Calculated properties

HSE run on BaLaKS3 (Cmcm), on the lattice of BaLaAgS3 finished: computed band gap = 2.20 eV